Calculated properties

GGA-PBEsol predicts that PtNi3O6 (R3) (remark: not the ground state) has a maximum site-projected spin moment of 1.245 μ_B.